Calculated properties

ordered Hf0.125Zr0.875N in C2/m, Vac_Zr^{0} (site 4 of 4), pure-element reservoirs, 32-atom supercell by MACE-MPA-0 (machine-learned potential) → E_f 2.69 eV
C14 MoBe2 in P6_3/mmc, Mo_Be^{0} (site 2 of 2), Be-rich limit, 36-atom supercell by PBEsol → E_f 3.94 eV
ordered ZnSe0.5Te0.5 in P3m1, Zn_Te^{0}, pure-element reservoirs, 36-atom supercell by PBEsol → E_f 3.09 eV
W2SSeTe2 in P3m1, Vac_Se^{0}, pure-element reservoirs, 24-atom supercell by PET-MAD-S 1.6 (machine-learned potential) (remark: doubtful: it includes the strain energy of another functional's geometry) → E_f 3.41 eV
AlB3N4 in Pm, Vac_B^{0} (site 1 of 3), pure-element reservoirs, 32-atom supercell by vdW-DF-C09 (remark: doubtful: it includes the strain energy of another functional's geometry) → E_f 7.40 eV
cinnabar-type HgSe in P3_121, Vac_Hg^{0}, Se-rich limit, 24-atom supercell by PET-OMAD-S (machine-learned potential) → E_f 1.44 eV
Nb2CaBaO6 in Amm2, Vac_O^{0} (6-fold site), pure-element reservoirs, 30-atom supercell by r2SCAN+rVV10 (remark: doubtful: it includes the strain energy of another functional's geometry) → E_f 6.87 eV
Pb3Sn2Se4Te in I4mm, Vac_Pb^{0} (next to 5 Se and 1 Te), pure-element reservoirs, 30-atom supercell by rev-vdW-DF2 (remark: doubtful: it includes the strain energy of another functional's geometry) → E_f 1.88 eV
CoMgGeO4 in Imma, Vac_Ge^{0}, pure-element reservoirs, 28-atom supercell by r2SCAN (remark: doubtful: it includes the strain energy of another functional's geometry) → E_f 5.52 eV
Pt3S2Se4 in P-3m1, neutral S-on-Se antisite (site 2 of 2), 36-atom cell, from the pure elements by PET-OMat-S (machine-learned potential) (remark: doubtful: it includes the strain energy of another functional's geometry) → E_f -0.04 eV
sillimanite (Al2SiO5), Vac_O^{0} (next to 1 Al and 1 Si), pure-element reservoirs, 32-atom supercell by PBEsol → E_f 5.62 eV
InGaAsP in Pmm2, neutral Ga-on-As antisite (next to 4 Ga), 24-atom cell, from the pure elements by PET-OMat-S (machine-learned potential) → E_f 1.90 eV
Pb6SiO8 in P6_3mc, Si_i^{0}, pure-element reservoirs, 30-atom supercell by PET-MAD-S 1.6 (machine-learned potential) → E_f 0.82 eV
NaCl-type BaTe, Vac_Ba^{0}, Te-rich limit, 32-atom supercell by PBE (remark: doubtful: it includes the strain energy of another functional's geometry) → E_f 2.24 eV
Ga4TeSe2S in P3m1, Vac_Se^{0} (site 1 of 2), pure-element reservoirs, 32-atom supercell by PBE+D3(BJ) → E_f 2.96 eV
alpha-CsCl in Pm-3m, neutral Cs vacancy, 32-atom cell, Cl-rich by MACE-MPA-0 (machine-learned potential) → E_f -0.79 eV